First-principles data

When TiTa2Mo6 in P-31m is calculated with PET-MAD-S 1.6 (machine-learned potential), the formation energy from the elements is -0.1 eV per atom.

When rhombohedral Ga2 In2 S1 Te3 in #160 is calculated with SevenNet-l3i5 (machine-learned potential), the formation energy from the elements is -0.3 eV per atom.

We ran DFT-LDA on orthorhombic As1 Sb1 Si1 Zn1 in #24 and found that its formation energy from the elements is 0.0 eV per atom.

We ran LAK on CuGaSnSiO6 in R3 (remark: doubtful: it includes the strain energy of another functional's geometry) and found that its formation energy from the elements is -2.0 eV per atom.

When Hf3Pd4Si4 in Immm is calculated with OFR2, the formation energy from the elements is -0.8 eV per atom.

When hexagonal Au1 Cu1 Ga2 O4 in #187 is calculated with HSE06 hybrid DFT, the formation energy from the elements is -1.3 eV per atom.

When Ba2LaFeO6 in Fm-3m is calculated with WC (remark: not the ground state), the formation energy from the elements is -2.6 eV per atom.

When orthorhombic Ag2 S4 Sn1 Ti1 in #31 is calculated with r²SCAN+D3(BJ), the formation energy from the elements is -0.7 eV per atom.

When orthorhombic Ge3 Ti2 Zn1 in #38 is calculated with HSE06 hybrid DFT (remark: doubtful: it includes the strain energy of another functional's geometry), the formation energy from the elements is -0.4 eV per atom.

When MgZn2S3 in Cmc21 is calculated with DFT (PBEsol), the formation energy from the elements is -1.0 eV per atom.

When monoclinic As3 Ca4 H4 P1 Zn4 in #8 is calculated with PET-OMat-S (machine-learned potential), the formation energy from the elements is -0.7 eV per atom.

We ran DFT (PBEsol) on monoclinic Ca2 In1 Ir2 Sn3 in #8 and found that its formation energy from the elements is -0.6 eV per atom.